| Formula | Case | Theory | Shortest Cu–Cu bond length [Å] | d_max(Cu–Cu) [Å] | Cu(surface)-C(adsorbate) bond distance [Å] | Cu(surface)-Ni(adsorbate) bond distance [Å] |
|---|---|---|---|---|---|---|
| clean Cu(111) | surface Cu atom (bonded to 9 Cu, and to C and Ni of the adsorbate; 0.1 Å above the adsorbate-free surface's top heavy atom; one of 3 alike) beside intact adsorbed Ni(CO)4, surface coverage 1.14 nm⁻² | r2SCAN+rVV10 | 2.50 | 2.62 | 1.95 | 2.54 |